Calculated properties

HSE06 gives a Mn-for-In substitution in zinc-blende InAs (defect charge -1, spin magnetic moment 5 μB) a distance from Mn to As (the 4 nearest As) of 2.57 Å and a stretching force constant between Mn and As (the 4 nearest As) of 4.3 eV/Å².